r2SCAN gives the (11-20) surface of In5N2As2Sb (R3m) (t_film = 6.0 Å) an ionization energy of 4.81 eV.
PBEsol gives the (110) surface of Pd5MnMg4 (P4/mmm) (t_film = 8.5 Å) (remark: not the ground state) a surface energy of 1.39 J/m2.
r²SCAN+rVV10 gives Hf3ZrS8 (R-3m) (remark: doubtful: it includes the strain energy of another functional's geometry) a formation energy of -1.87 eV/atom.
PET-OMat-S (machine-learned potential) gives Al2AgCo (I-4m2) (remark: doubtful: the cell is unstable against strain in DFT) an elastic constant C11 of 157.4 GPa, an elastic constant C12 of 180.0 GPa, an elastic constant C13 of 77.52 GPa, an elastic constant C33 of 219.6 GPa and an elastic constant C44 of 50.97 GPa.